Computed values

With AM05, we obtain for Sn2PbSiGe4 (#6) (remark: doubtful: it includes the strain energy of another functional's geometry) a mixing energy relative to SnSiGe2 and SnPbGe2 in the Pm structure of 30.02 meV/atom.